Calculated properties

Compound	System	Functional	Remark	Result
hydroxylated HfO$_2$($\bar{1}$11) of the monoclinic phase, with 2.3 terminal and 2.3 bridging OH groups per nm²	reaction OH* + tBuOH → OtBu* + H2O (surface group's replacement), simulation box cross-sectional area: 1.31 nm2	r2SCAN+rVV10	-	TS bond length of the new H-O bond 1.13 Å; TS bond length of the new Hf-O bond 2.20 Å; TS bond length of the scissile O-H bond 1.35 Å; TS bond length of the scissile Hf-O bond 2.18 Å; imaginary wavenumber of the transition state (lower limit) 238 cm-1
adsorbate-free monoclinic WO$_3$(001)	reaction H2 → H* + H* (dissociative adsorption), slab model with a 1.08 nm² lateral cell	r2SCAN+rVV10	-	transition-state interatomic distance of the H–O bond made in the reaction 1.11 Å; transition-state interatomic distance of the H–W bond made in the reaction 1.93 Å; transition-state interatomic distance of the H–H bond broken in the reaction 1.12 Å; lower bound on ν‡ (imaginary mode, absolute value) 261 cm-1
amorphous SiO2 with 4.1 OH per nm²	reaction O-H* + O-Nb(OEt)4* → (O)2Nb(OEt)3* + EtOH (later ligand exchange; following O-H* + Nb(OEt)5 → O-Nb(OEt)4* + EtOH; the grafted Nb is bonded to one O and one OH of the surface), 1.45 nm² cell	r2SCAN+rVV10	one patch of a glass that a learned potential made	TS bond length of the new H-O bond 1.28 Å; TS bond length of the scissile O-H bond 1.15 Å; TS bond length of the scissile Nb-O bond 2.10 Å; imaginary wavenumber of the transition state (lower limit) 636 cm-1
hydroxyl-terminated β-Ga$_2$O$_3$(010), 5.8 terminal OH and 5.8 bridging OH per nm²	reaction OH* + MeOH → OMe* + H2O (surface group's replacement), slab model with a 1.37 nm² lateral cell	r2SCAN+rVV10	-	transition-state interatomic distance of the H–O bond made in the reaction 1.13 Å; transition-state interatomic distance of the Ga–O bond made in the reaction 1.96 Å; TS bond length of the O–H bond that is cleaved 1.31 Å; TS bond length of the Ga–O bond that is cleaved 2.22 Å; lower bound on ν‡ (imaginary mode, absolute value) 421 cm-1
Si(100)-2×1 with both atoms of every dimer capped by a single H	reaction Si-H* + Cu(acac)2 → Si-Cu(acac)* + Hacac (ligand exchange on a hydrogen-ended surface), slab model with a 1.18 nm² lateral cell	r2SCAN+rVV10	crowded by its periodic images	transition-state interatomic distance of the H–O bond made in the reaction 1.47 Å; transition-state interatomic distance of the Cu–Si bond made in the reaction 2.39 Å; TS bond length of the Si–H bond that is cleaved 1.76 Å; R(Cu-O) in the transition-state geometry, shorter of the two bonds broken 1.96 Å; R(Cu-O) in the transition-state geometry, longer of the two bonds broken 2.78 Å; lower bound on ν‡ (imaginary mode, absolute value) 841 cm-1